Calculated properties

r2SCAN+rVV10//rev-vdW-DF2 gives the sublimation Cu2(C10H21N2)2(s) → Cu2(C10H21N2)2(g) (C10H21N2 has SMILES CCC(C)N=C(C)[N-]C(C)CC) (molecular solid with C2/c symmetry, 2-formula-unit primitive cell, idealized ordered version of a disordered crystal) (remark: the same calculation in rev-vdW-DF2 missed its lab check on differences between like compounds; the crystal's structure is less sure, from a coarse mesh) a static sublimation energy (no vibrations) of 142.8 kJ/mol and a sublimation enthalpy at 298 K of 142.2 kJ/mol.

PBE0-D4//rev-vdW-DF2 gives the sublimation 1/2 Al2(C4H11N2)2(Me)4(s) → AlC6H17N2(g) (C4H11N2 has SMILES CC(C)(C)N[NH-]) (molecular crystal, space group Pca21, 4 formula units per primitive cell, hypothetical packing copied from the Ga analogue, an ordered model of a disordered crystal) (remark: the same calculation in rev-vdW-DF2 missed its lab check on differences between like compounds) a static sublimation energy (no vibrations) of 153.6 kJ/mol and a sublimation enthalpy at 298 K (estimated as the static energy minus 2RT) of 148.6 kJ/mol.

PBE0-D4//rev-vdW-DF2 gives solid In(CH2tBu)2(acac) (CH2tBu has SMILES CC(C)(C)[CH2-]) (molecular solid, P-1, 2 f.u. per primitive cell) (remark: the same calculation in rev-vdW-DF2 missed its lab check on differences between like compounds) a static sublimation energy (no vibrations) of 106.6 kJ/mol, a sublimation enthalpy at 298 K of 101.7 kJ/mol and a D4 dispersion part of the static sublimation energy of 117.6 kJ/mol.

r2SCAN+rVV10//rev-vdW-DF2 gives solid Ga(C3H9Sb)Cl3 (C3H9Sb has SMILES [CH3][Sb]([CH3])[CH3]) (4 formula units per primitive unit cell of the Pnma molecular crystal) (remark: the same calculation in rev-vdW-DF2 missed its lab check on differences between like compounds) a static sublimation energy (no vibrations) of 127.9 kJ/mol and a sublimation enthalpy at 298 K of 121.8 kJ/mol.